First-principles data

| Crystal | Symmetry | Case | Theory | Remark | Result |
|---|---|---|---|---|---|
| L12 PtNi3 | - | +1% (110) biaxial strain | HSE06 | doubtful: the cells may be in different spin or electronic states, so their differences needn't come from the stated change | DOS near EF (about ±0.2 eV) 0.338 states/eV per atom; spin polarization around the Fermi energy -59.46 %; highest spin magnetic moment among all atomic sites 1.208 μB; strain energy -64.38 meV atom⁻¹; mean in-plane stress (negative in compression) 5.407 GPa |
| Ir-Ag-Cu compound IrAg2Cu3 | P2/m | - | HSE12s | - | DOS near EF (about ±0.2 eV) 0.386 states/eV per atom |
| Mg2Pd3Ga | P-3m1 | - | LDA (VWN) | - | DOS near EF (about ±0.2 eV) 0.397 states/eV per atom |
| sodium molybdenum bromide (Na2MoBr6) | R-3 | -4.5% strain along [11-20], no Poisson relaxation | PBEsol+SOC | - | DOS near EF (about ±0.2 eV) 0.570 states/eV per atom; highest spin magnetic moment among all atomic sites 1.682 μB; maximum absolute local orbital moment 0.147 μB |
| Co-In compound Co7In | Fm-3m | using the Rh7In cell parameters | HSE06 | - | DOS near EF (about ±0.2 eV) 0.393 states/eV per atom; spin polarization around the Fermi energy -58.53 %; highest spin magnetic moment among all atomic sites 2.076 μB |
| Ni-Cu-In compound NiCuIn | Imma | - | r2SCAN+rVV10 | - | DOS near EF (about ±0.2 eV) 0.400 states/eV per atom |
| Ni-Cu-Al compound Ni2CuAl | I4/mmm | -1% (001) biaxial strain | PBEsol | - | DOS near EF (about ±0.2 eV) 0.350 states/eV per atom; mean Fermi speed 6.390 10⁵ m/s |
| Mo1 S1 Se3 Sn1 | P3m1 | at a pressure of 1.5 GPa | LDA | - | DOS near EF (about ±0.2 eV) 0.298 states/eV per atom |
| Hf-Zn compound HfZn5 | Cmmm | - | r2SCAN+SOC | - | DOS near EF (about ±0.2 eV) 0.324 states/eV per atom |
| Mo-Ir-Pt compound MoIrPt | I4mm | - | vdW-DF-cx | - | DOS near EF (about ±0.2 eV) 0.756 states/eV per atom; mean Fermi speed 5.019 10⁵ m/s |
| Ta-W compound TaW4 | I4/m | - | optB88-vdW | - | DOS near EF (about ±0.2 eV) 0.385 states/eV per atom |
| Sc-Pt-Al compound ScPt2Al | P63/mmc | using the ScPt2Sn cell parameters | r2SCAN+D3(BJ)-ATM | - | DOS near EF (about ±0.2 eV) 0.627 states/eV per atom |